Formula & System & Functional & Remark & Result \\
\hline
amorphous Al2O3 with 7.2 OH per nm² & reaction BuNH2 → C4H10N* + H* (by N-H scission; BuNH2 = butylamine), 1.11 nm² cell & HSE06-D3(BJ)//r2SCAN+rVV10 & not checked against measurements; one patch of a glass that a learned potential made; the slab has a lower form & reaction energy (from the separated reactants to the adsorbed products) -0.29 eV \\
a free-standing (100) film of 6 cation layers cut from polar orthorhombic (Pca21) HfO2 & polar axis c, with 3 H2O taken up on each face per 25 Å² cell & r2SCAN+rVV10 & not checked against measurements; some molecules are loosely bound and turn easily; sensitive to the arrangement of H & mean bond length of O bound to 3 cations (at the face with the lower vacuum level) 2.12 Å; mean Bader charge of O bound to 3 cations (at the face with the lower vacuum level) -1.33 e; mean bond length of OH bound to 1 cation (at the face with the lower vacuum level) 2.12 Å; mean Bader charge of OH bound to 1 cation (at the face with the lower vacuum level) -0.68 e; mean bond length of OH bound to 2 cations (at the face with the lower vacuum level) 2.13 Å; mean Bader charge of OH bound to 2 cations (at the face with the lower vacuum level) -0.67 e \\